formula & space group & system & theory & remark & E$_{surf}$ [J m-2] \\
\hline
PtPdSe2S2 & P21/c & (010) surface, 8.3 Å film & PET-MAD-S 1.6 (machine-learned potential) & - & 0.55 \\
B2 HfCo & Pm-3m, cubic & (110) surface plane, film 11.2 angstroms in thickness & PW91 & doubtful: it includes the strain energy of another functional's geometry & 1.83 \\